First-principles data

According to PBE0@PBE, MgZnAl4O8 (F-43m, No. 216) has a computed band gap of 6.9 eV. At the PBEsol level, SnGeO4 (Cmmm, No. 65) ((001) in-plane biaxial strain of +1.5%, no out-of-plane cell relaxation) shows a mean distance to the nearest neighbour of 1.950 Å, a shortest distance from O to its first shell of neighbours of 1.917 Å and a longest distance from O to its first shell of neighbours of 2.117 Å.